formula	symmetry	case	functional	remark	total spin magnetic moment of the cell [μ_B]	maximum site-projected spin moment [μ_B]
GeSi2	Cm	neutral Si vacancy (site 3 of 8), 36-atom cell	DFT-PBEsol	doubtful: the moment doesn't fit the electron count, so bands are partly filled on this k-mesh	0.500	0.092
Ba3SrNb2O9	#164	lanthanum replacing barium (12-fold site), 1 in every 6 substituted	DFT-r2SCAN	doubtful	0.500	0.096
ZnWO4	P2/c	Nb substituting for W, 1 in 4	DFT-PBE	-	0.952	0.085
ordered MnS0.5Se0.5	#166	chlorine replacing selenium, 1 in every 7 substituted	DFT-PBEsol	doubtful	0.000	3.900
AlN (aluminum nitride)	-	carbon replacing nitrogen, 12.5% C-doped	TPSS	-	1	0.392
ordered Ga0.5Al0.5As0.5Sb0.5	#160	oxygen replacing arsenic, 1 in every 7 substituted	DFT-PBE	doubtful	0.331	0.049
ordered YSc0.5In0.5N2	#99	carbon replacing nitrogen (next to 4 In, 1 Sc and 1 Y), 1 in every 16 substituted	DFT-PBEsol	doubtful	0.473	0.120
ordered Ga0.75Al0.25P0.75As0.25	#160	neutral aluminum vacancy, 32-atom supercell	revPBE	doubtful: the moment doesn't fit the electron count, so bands are partly filled on this k-mesh	1.312	0.143
delafossite LaCuO2	#166	neutral copper vacancy, (0001) biaxial strain ε = -1.5% (indexed on the ordered crystal's axes), 28 atoms per cell	PBEsol+U	-	1	0.056
ZrSn2S4Se2	P3m1	neutral Sn interstitial, 36-atom cell	r2SCAN+rVV10	-	0.003	0.001
MgLu2S4	#141	antimony replacing magnesium, 1 in every 4 substituted	DFT-PBE	doubtful	0.273	0.094
ordered MoS1.25Te0.75	#156	neutral tellurium vacancy (site 1 of 3), 36-atom supercell	DFT (LDA)	doubtful	0.109	0.028
ordered Ge0.125Si0.875	#215	neutral silicon vacancy (next to 1 Ge and 3 Si), 32-atom supercell	DFT-r2SCAN	-	2	0.174
YBi2O4Cl	#123	cadmium replacing bismuth, 25% Cd-doped	DFT-PBEsol	doubtful	0.423	0.071
ordered InAl0.5Ga0.5O3	#146	lead replacing aluminum, 1 in every 4 substituted	PBE+D3(BJ)	doubtful	0.480	0.111
willemite-II Si3N4	I-43d	B substituting for Si, 1 in 12	DFT-PBEsol	-	1	0.064
Li5TaO5	#12	fluorine replacing oxygen (site 2 of 3), 20% F-doped	DFT (LDA)	doubtful: the moment doesn't fit the electron count, so bands are partly filled on this k-mesh	0.645	0.183
ordered PbS0.5Se0.5	#123	neutral antisite selenium on the lead sublattice (next to 2 S and 4 Se), 32-atom supercell	DFT (LDA)	doubtful: the moment doesn't fit the electron count, so bands are partly filled on this k-mesh	0.661	0.171
Li2CrO4 (lithium chromate)	#63	neutral lithium interstitial, 28-atom supercell	PBEsol+U	-	1	0.628
θ-Al2O3	C2/m	F substituting for O (site 2 of 3), 8.33% F	PW91	-	0.999	0.301
rhombohedral BTO	-	neutral antisite titanium on the barium sublattice, 35-atom supercell	DFT-PBEsol	doubtful: the moment doesn't fit the electron count, so bands are partly filled on this k-mesh	1.274	0.599
Ca2PI	#166	selenium replacing iodine, 25% Se-doped	DFT-PBEsol	doubtful	0.407	0.078
BSb (boron antimonide)	-	neutral boron vacancy in a sheet, 32-atom supercell	DFT-PBE	doubtful: the moment doesn't fit the electron count, so bands are partly filled on this k-mesh	1.489	0.242
orthorhombic MgSiN2	Pna21	O substituting for N (site 1 of 2), 12.5% O	DFT-PBE	-	1	0.219
ordered MgS0.5Se0.25Te0.25	#156	neutral magnesium vacancy (next to 3 S and 1 Se), 32-atom supercell	DFT-r2SCAN	doubtful: the moment doesn't fit the electron count, so bands are partly filled on this k-mesh	1.175	0.200
ordered W0.5Mo0.5SSe	#187	iron replacing molybdenum, 25% Fe-doped	SCAN	-	2.063	2.493
ordered H2Cd0.5Zn0.5O2	#10	neutral hydrogen vacancy (site 2 of 2), 30-atom supercell	r2SCAN+D3(BJ)	-	1	0.422
ordered Si0.5Ge2.5N4	#9	neutral germanium vacancy (site 5 of 5), 28-atom supercell	DFT-PBEsol	-	4	0.651
InGaZnO4 (IGZO)	#160	neutral fluorine interstitial, 28-atom supercell	DFT-PBEsol	-	1	0.130
HfSnSe4	#164	chlorine replacing selenium (next to 3 Hf), 1 in every 16 substituted	vdW-DF-C09	doubtful	0.315	0.063
KMgAs	#59	silver replacing magnesium, at a (100) biaxial strain of -3% (ordered structure's axes), site fraction 1/8	mBJ	doubtful: the moment doesn't fit the electron count, so bands are partly filled on this k-mesh	0.787	0.101
MnZnS2	#8	neutral zinc interstitial, 32-atom supercell	DFT-r2SCAN	-	1.938	4.086